DFT results

crystal; space group; functional; result
monoclinic IrY2GeSi; No. 12; DFT-r2SCAN; "elastic stiffness C44 76.3 GPa; elastic stiffness C55 61.9 GPa; elastic stiffness C66 86.8 GPa; elastic stiffness C15 -6.7 GPa; elastic stiffness C25 -0.3 GPa; elastic stiffness C35 9.4 GPa"
Ba2Zr7O16; R-3; DFT-r2SCAN; elastic stiffness C15 10.5 GPa